Simulation summary

Formula; Space group; System; Functional; Result; measured
Be2LiNaK2F8; No. 164; -; G0W0 from r²SCAN; "min. Eg^dir (G0W0, r2SCAN start) 12.23 eV; energy difference between the lowest direct and fundamental quasiparticle gaps (G₀W₀, r²SCAN starting point) 0.11 eV"; -
double perovskite YNaCs2Br6; -; -; r²SCAN; ΔHf -2.11 eV atom⁻¹; -
W2LuLiO8; No. 15; -; HSE; "computed Eg (direct) 5.25 eV; mass density 7.77 g/cm³; signed distance to the hull of all other phases (positive above) 27 meV per atom"; -
BaMgPb; P4/nmm; -; r²SCAN; "mass density 5.97 g/cm³; cohesive energy (E_coh) 2.83 eV atom⁻¹; D(EF) 0.08 per eV per atom"; -
rock-salt AgCl; No. 225; -; r²SCAN; ΔHf -0.64 eV atom⁻¹; formation enthalpy = -30.4 kcal/mol (298 K)
Nd2O2(CN2); P-3m1; -; r²SCAN+rVV10; bulk elastic modulus 120 GPa; -
Lu2BaF8; No. 119; -; GGA-PBE; magnetic moment per atom 0.00 μB per atom; -
PdMnRb2Cl6; No. 123; transition: Néel; PBE force theorem; "Curie–Weiss temperature from the magnetic force theorem -120 K; magnon bandwidth from the magnetic force theorem 419 meV; spin-wave velocity (magnetic force theorem) 32.1 km s⁻¹"; -